First-principles data

PET-OMAD-S (machine-learned potential) predicts that LaNaSe$_{4}$Sr$_{2}$ (P2/m) (with the lattice vectors of NaSr$_{2}$LaS$_{4}$) (remark: without LO-TO splitting) has a highest phonon wavenumber at q = 0 (without LO–TO splitting) of 202 cm-1. PBEsol gives HfOSc$_{2}$V (P4/mmm) (remark: not the ground state; without LO-TO splitting) a highest phonon wavenumber at q = 0 (without LO–TO splitting) of 522 cm-1. HSE12 predicts that V4GaGeC2 (P-6m2) (remark: without LO-TO splitting) has a highest phonon wavenumber at q = 0 (without LO–TO splitting) of 693 cm-1. r2SCAN gives Mo$_{4}$TaW$_{3}$ (Pmmm) (under biaxial strain of -0.75% in the (100) plane) (remark: without LO-TO splitting) a highest phonon wavenumber at q = 0 (without LO–TO splitting) of 278 cm-1. PBEsol gives AlCuNi (Cmcm) (remark: without LO-TO splitting) a highest phonon wavenumber at q = 0 (without LO–TO splitting) of 344 cm-1. r2SCAN gives CuNiRu (P4mm) (remark: without LO-TO splitting) a highest phonon wavenumber at q = 0 (without LO–TO splitting) of 272 cm-1. r2SCAN gives Au$_{2}$GeSe$_{3}$ (Cc) (remark: without LO-TO splitting) a highest phonon wavenumber at q = 0 (without LO–TO splitting) of 292 cm-1. HSE06+D3(BJ) predicts that AsGeTe$_{2}$Ti$_{2}$ (P-4m2) (with the lattice vectors of Ti$_{2}$SiAsTe$_{2}$) (remark: without LO-TO splitting) has a highest phonon wavenumber at q = 0 (without LO–TO splitting) of 333 cm-1. HSE06 gives Nb$_{2}$Ru (P-3m1) (remark: without LO-TO splitting) a highest phonon wavenumber at q = 0 (without LO–TO splitting) of 256 cm-1. r2SCAN gives Cd2HgSeTe2 (Cm) (+2.25% shear strain between [001] and [010]) (remark: without LO-TO splitting) a highest phonon wavenumber at q = 0 (without LO–TO splitting) of 173 cm-1. HSE06 gives NbRuNiAl (I-4m2) (remark: without LO-TO splitting) a highest phonon wavenumber at q = 0 (without LO–TO splitting) of 342 cm-1. PBEsol gives In$_{7}$P$_{6}$Sb (R3m) (remark: without LO-TO splitting) a highest phonon wavenumber at q = 0 (without LO–TO splitting) of 322 cm-1. PBEsol gives Be$_{2}$SeTe$_{3}$Zn$_{2}$ (Cm) (remark: without LO-TO splitting) a highest phonon wavenumber at q = 0 (without LO–TO splitting) of 499 cm-1. PBEsol predicts that CaYAgGa (F-43m) (remark: without LO-TO splitting) has a highest phonon wavenumber at q = 0 (without LO–TO splitting) of 196 cm-1. PET-OMAD-S (machine-learned potential) predicts that NiAl3 (C2/m) (+1% uniaxial strain along [100]) (remark: without LO-TO splitting) has a highest phonon wavenumber at q = 0 (without LO–TO splitting) of 393 cm-1. r2SCAN+D3(BJ) gives MoS$_{3}$SeV (P3m1) (remark: without LO-TO splitting) a highest phonon wavenumber at q = 0 (without LO–TO splitting) of 441 cm-1.